Simulation summary

NbVW<sub>2</sub>Ge<sub>4</sub>Si<sub>4</sub> (Pmmm, #47) by PBE -> cell volume per atom 14.6 A^3/atom
SnZnTe<sub>2</sub> (P-6m2) by HSE06@PBE (remark: doubtful) -> calculated energy band gap 0.78 eV
Ir<sub>3</sub>Ge<sub>7</sub> (Im-3m), -1% uniaxial strain along [001] by r2SCAN -> electronic DOS in a window of about ±0.4 eV centered on the Fermi energy 0.159 states/eV per atom, E<sub>strained</sub> − E<sub>unstrained</sub> 1.332 meV atom⁻¹, uniaxial stress (tension positive) -2.497 GPa
CoRuB<sub>2</sub> (I-4m2) by PBEsol -> electronic DOS in a window of about ±0.2 eV centered on the Fermi energy 0.506 states/eV per atom
Mg2STe (P63mc) by PET-OMat-S (machine-learned potential) -> cell volume per atom 28.3 A^3/atom
HfSrO<sub>2</sub>F<sub>2</sub> (R3m) by WC -> heat of formation -3.73 eV/atom
silica (SiO<sub>2</sub>) (C222<sub>1</sub>), -1% biaxial strain in the (001) plane by r2SCAN -> E<sub>strained</sub> − E<sub>unstrained</sub> 0.929 meV atom⁻¹, average in-plane normal stress (+ tensile, − compressive) -0.648 GPa
ordered AgTa<sub>0.5</sub>Nb<sub>0.5</sub>O<sub>3</sub> (R-3), +2% uniaxial strain along [0001] by HSE06@PBE -> calculated E<sub>g</sub>^dir 3.433 eV
ordered Pt<sub>2</sub>Ge<sub>0.5</sub>Sn<sub>0.5</sub> (P-6m2) by PET-MAD-S 1.6 (machine-learned potential) -> frequency of the lowest Γ-point optical mode (negative values denote imaginary frequencies) -57.80 cm^-1
ordered Ta<sub>0.5</sub>Nb<sub>0.5</sub>N (P3m1), +2% uniaxial strain along [11-20] by PET-MAD-S 1.6 (machine-learned potential) -> cell volume per atom 10.8 A^3/atom
Heusler Co<sub>2</sub>MnSb (Fm-3m) by LAK -> magnetic moment 1.50 μB/atom
TaBiBa<sub>2</sub>O<sub>6</sub> (Amm2) by MACE-MPA-0 (machine-learned potential) (remark: without LO-TO splitting) -> highest phonon wavenumber at q = 0 (without LO–TO splitting) 748 cm^-1